We ran r²SCAN+rVV10 with HSE06 band edges on CaMg2Sb2(0001)/MoSe2(0001), coincidence cell 2 and found that its valence band offset of CaMg2Sb2 with respect to MoSe2 is 1.33 eV and its conduction band offset of CaMg2Sb2 with respect to MoSe2 is 1.10 eV.
We ran r²SCAN+rVV10 on ZrOS(110) with a Ba3Nb2O8(01-12) overlayer and found that its work of interfacial separation is 1.52 J m-2, its shortest film–substrate distance is 2.14 angstrom and its interface dipole potential is -2.41 eV.
When Mg3Se2S in Cc is calculated with r2SCAN, the calculated density is 2.91 g/cm^3, the ΔE vs. competing phases is 18 meV atom⁻¹ and the cohesive energy is 3.71 eV/atom.
We ran r2SCAN on Mn3Co4Ga in I4/mmm and found that its cell volume per atom is 11.4 Å3/atom.
We ran r²SCAN+rVV10 with HSE06 band edges on Gd2Sn2O7(110)/GaP(110) (remark: 4f levels left out) and found that its valence band offset of Gd2Sn2O7 with respect to GaP is -2.60 eV and its conduction band offset of Gd2Sn2O7 with respect to GaP is -0.262 eV.
We ran r²SCAN+rVV10 on bcc W(110) with an YB12(110) overlayer, coincidence cell 2 and found that its work of interfacial separation is 4.57 J m-2, its shortest film–substrate distance is 2.15 angstrom and its contact potential difference Φ(YB12) − Φ(W) is 0.485 eV.
We ran r²SCAN+rVV10 on I41/amd WB(001) on Ia-3 La2O3(110) (remark: this method failed a lab check: work of separation) and found that its work of interfacial separation is 1.23 J m-2.
We ran r²SCAN+rVV10 on P63/mmc Ti3Al(10-10) on P21/c Pb2O3(10-2) (remark: this method failed a lab check: work of separation) and found that its work of interfacial separation is 4.78 J m-2.